Computed values

Calculations on CoAgCu6 (P2/m, No. 10) with GGA-PBEsol yield a density of states within about 0.2 eV of the Fermi level of 0.549 states/eV per atom, a spin polarisation near the Fermi level of -42.40 % and a largest spin moment on one atom of 1.423 μB.